First-principles data

compound, method, remark, log₁₀ of the second-order rate constant (cm³ molecule⁻¹ s⁻¹) in the infinite-pressure limit at 100 °C, log₁₀ of the second-order rate constant (cm³ molecule⁻¹ s⁻¹) in the infinite-pressure limit at 200 °C, log₁₀ of the second-order rate constant (cm³ molecule⁻¹ s⁻¹) in the infinite-pressure limit at 300 °C, log₁₀ of the second-order rate constant (cm³ molecule⁻¹ s⁻¹) in the infinite-pressure limit at 400 °C
vapor-phase Si₂H₆ addition to MoO₂F₂ producing MoO(SiH₃O)(SiH₃)F₂, transition-state theory with Eckart tunneling on r2SCAN-D4//ωB97X-D3(BJ), not checked against measurements; may be far slower at low pressure, -30.1, -26.9, -24.7, -23.2
gas-phase ligand-exchange reaction Ga(CH₃)₃ + SiH(CH₃)₃ → GaH(CH₃)₂ + Si(CH₃)₄, transition-state theory with Eckart tunneling on PW6B95-D3(BJ)//ωB97X-D3(BJ), not checked against measurements, -31.9, -28.4, -26.1, -24.5